Q: What does SOGGA give for a neutral S interstitial (S_i) in CoLi2GeS4 (Pc) (pure-element reservoirs, 32-atom supercell) (remark: doubtful: it includes the strain energy of another functional's geometry)?
A: The formation enthalpy is 0.78 eV.